r²SCAN run on monoclinic Mg2Co3Ga5 (#15) finished: total magnetic moment per atom = 0.00 μB per atom